Computed values

crystal & space group & system & functional & work function [eV] \\
\hline
L1₀-ordered AuAg(110) surface & - & 6.2 Å film & PBEsol & 4.56 \\
MoPt2 & Immm & (001) surface, 16.5 Å film & PBE & 5.38 \\